Computed values

Calculations on the tetragonal FrNaH2(100) surface [No. 129] (film thickness 9.0 Å) with r2SCAN meta-GGA yield an electron affinity χ of 0.68 eV.